| crystal | method | density of states within about 0.4 eV of the Fermi level [states/eV per atom] |
|---|---|---|
| δ-Al3Pd2 | HISS | 0.198 |